Simulation summary

In2Ga2SeSTe2, nanosheet | PBE | lattice constant a 4.063 Å | lattice constant b 7.035 Å | mean distance to the nearest neighbour 2.632 Å | height between the outermost atoms 5.236 Å
MgHfTi2 (#25), at p = 8 GPa | PBEsol | lattice constant a 2.871 Å | lattice constant b 4.715 Å | lattice constant c 5.157 Å | density 7.100 g/cm³ | mean distance to the nearest neighbour 2.871 Å | mean distance from the Ti site to its 12 nearest neighbours 2.912 Å
Ba2Ag2CSe (P-6m2), at 0.5 GPa | PBEsol | lattice constant a 4.346 Å | lattice constant c 8.843 Å | density 6.674 g/cm³ | mean distance to the nearest neighbour 2.715 Å | shortest distance from C to its first shell of neighbours 2.509 Å | longest distance from C to its first shell of neighbours 2.509 Å
TaNbCN (#6), -1% (001) biaxial strain | PBEsol | lattice constant a 5.099 Å | lattice constant b 2.824 Å | lattice constant c 6.002 Å | density 11.53 g/cm³ | mean distance to the nearest neighbour 2.210 Å | shortest distance from Nb to its first shell of neighbours 2.204 Å
rutile titanium dioxide, +3% axial strain in the [001] direction | PBEsol | lattice constant a 4.548 Å | lattice constant c 3.031 Å | density 4.232 g/cm³ | mean distance to the nearest neighbour 1.960 Å | shortest distance from Ti to its first shell of neighbours 1.960 Å | longest distance from Ti to its first shell of neighbours 1.968 Å; vs lab value: unstrained TiO2 (rutile, P42/mnm): a = 4.601, c = 2.963 Å (powder, XRD Rietveld refinement), density 4.2 g/cm³ (specific gravity)
2H-tungsten ditelluride (#194), +1.6% (0001) biaxial strain | rev-vdW-DF2 | lattice constant a 3.592 Å | lattice constant c 14.00 Å | density 9.317 g/cm³ | mean distance to the nearest neighbour 2.747 Å | shortest distance from Te to its first shell of neighbours 2.747 Å | longest distance from Te to its first shell of neighbours 2.747 Å; vs lab value: unstrained WTe2 (orthorhombic, Pmn21): density 9.44 g/cm³
TiW2NbS8 (#156) | PBE+D3(BJ) | lattice constant a 3.221 Å | lattice constant c 23.87 Å | density 5.922 g/cm³ | mean distance to the nearest neighbour 2.422 Å | shortest distance from S to its first shell of neighbours 2.399 Å | longest distance from S to its first shell of neighbours 2.452 Å
Fe2CoNi (I-4m2), +2.4% uniaxial strain along [110] | PBEsol | lattice constant a 3.512 Å | lattice constant c 7.076 Å | density 8.726 g/cm³ | mean distance to the nearest neighbour 2.457 Å | shortest distance from Co to its first shell of neighbours 2.457 Å | longest distance from Co to its first shell of neighbours 2.510 Å
Li2TaNbO6 (#148) | PBEsol | lattice constant a 5.166 Å | lattice constant c 13.73 Å | density 6.025 g/cm³ | mean distance to the nearest neighbour 1.982 Å
Ti2GeSi3 (P2/c), -2% biaxial strain in the (001) plane | PBEsol | lattice constant a 4.718 Å | lattice constant b 8.112 Å | lattice constant c 4.909 Å | density 5.094 g/cm³ | mean distance to the nearest neighbour 2.539 Å | shortest distance from Ti to its first shell of neighbours 2.546 Å
TiNb2Mo5 (Cm), -2.4% biaxial strain in the (001) plane | r2SCAN | lattice constant a 9.343 Å | lattice constant b 4.397 Å | lattice constant c 6.484 Å | density 9.361 g/cm³ | mean distance to the nearest neighbour 2.686 Å | shortest distance from Nb to its first shell of neighbours 2.671 Å
HfW2VN2 (#99), at p = 2 GPa | LDA | lattice constant a 3.056 Å | lattice constant c 7.472 Å | density 14.88 g/cm³ | mean distance to the nearest neighbour 2.115 Å | shortest distance from N to its first shell of neighbours 1.974 Å | longest distance from N to its first shell of neighbours 2.240 Å